DFT results

Calculations on Mg2Sc2Co in I4/mmm, no. 139 with MACE-MPA-0 (machine-learned potential) yield a volume of 20.2 Å³/atom.
With mBEEF, we obtain for GaBAs2 in R3m (+1% biaxial strain in the (10-10) plane) a volume of 18.3 Å³/atom.
Calculations on Mg3PtAu2 in P4/mmm, no. 123 with MS-PBEl yield a volume of 16.8 Å³/atom.
With TM, we obtain for ZrTiN in Cmmm a volume of 14.1 Å³/atom.